Compound	Symmetry	Theory	Result
InGa₅BSb₇	R3m	PET-OMat-S+D3(BJ) (machine-learned potential)	bulk modulus 52 GPa
BeZnS2	Pmc21	B1WC	theoretical smallest direct gap 4.460 eV